DFT results

## LuYO4 (Cm, #8), Y vacancy
r2SCAN with HSE06 band edges results
remark: further charges may be stable
300 K emission peak width (FWHM) for capture of a CBM electron by the -2 charge state: 0.80 eV

## BaPtCl6 (C2/c), Na on Ba's site
r2SCAN+rVV10 with HSE06 band edges results
remark: further charges may be stable
300 K emission peak width (FWHM) for capture of a CBM electron by the 0 charge state: 0.47 eV

## zinc-blende GeSi (F-43m), N on Ge's site
r2SCAN with HSE06 band edges results
PL FWHM (300 K, hole capture, initial charge -1): 0.24 eV

## tetragonal rutile SnO2, Sn-site Si
r2SCAN with HSE06 band edges results
300 K emission peak width (FWHM) for capture of a CBM electron by the +1 charge state: 0.64 eV

## Mg2SrS3 (P-3m1, #164), Sr-site Ho
r2SCAN with HSE06 band edges results
remark: further charges may be stable
PL FWHM (300 K, hole capture, initial charge 0): 0.34 eV

## double perovskite ScBa2SbO6, O-site F
r2SCAN with HSE06 band edges results
PL FWHM (300 K, hole capture, initial charge -1): 0.75 eV

## kyanite-type Al2GeO5 (P-1, #2), Al-site Co, site 2i at 0.04 0.32 0.3
r2SCAN with HSE06 band edges results
300 K emission peak width (FWHM) for capture of a CBM electron by the +1 charge state: 0.62 eV

## monoclinic Mo2HfO8 (C2/c, #15), Hf-site Fe
r2SCAN with HSE06 band edges results
300 K emission peak width (FWHM) for capture of a CBM electron by the 0 charge state: 0.64 eV

## Zn2CaAs2 (P-3m1, #164), interstitial As
r2SCAN with HSE06 band edges results
300 K emission peak width (FWHM) for capture of a CBM electron by the 0 charge state: 0.27 eV

## MgCaSi2O6 (C2/c, #15), Ca antisite on the Mg site
r2SCAN with HSE06 band edges results
300 K emission peak width (FWHM) for capture of a CBM electron by the +1 charge state: 0.80 eV

## In8Ba8O19 (Cm, #8), O-site C, site 4b at 0.28 0.39 0.22
r2SCAN with HSE06 band edges results
300 K emission peak width (FWHM) for capture of a CBM electron by the +3 charge state: 0.47 eV

## Ca5Si2N6 (C2/m, #12), N antisite on the Si site, site 4i at 0.35 0 0.93
r2SCAN with HSE06 band edges results
remark: further charges may be stable
PL FWHM (300 K, hole capture, initial charge 0): 0.69 eV

## V2SnSrO8 (C2/c, #15), H interstitial
r2SCAN with HSE06 band edges results
PL FWHM (300 K, hole capture, initial charge 0): 0.72 eV

## HfS3 (Cmcm, #63), S vacancy, site 8g at 0.2 0.91 0.25
r2SCAN+rVV10 with HSE06 band edges results
PL FWHM (300 K, hole capture, initial charge -2): 0.40 eV

## TiSnO4 (Cm), F on O's site, site 2a at 0.12 0 0.78
r2SCAN with HSE06 band edges results
remark: further charges may be stable
PL FWHM (300 K, hole capture, initial charge 0): 0.63 eV

## Pd3CaBa2O6 (Fmmm, #69), Pd vacancy, site 16n at 0.16 0 0.15
r2SCAN with HSE06 band edges results
remark: further charges may be stable
300 K emission peak width (FWHM) for capture of a CBM electron by the -1 charge state: 0.47 eV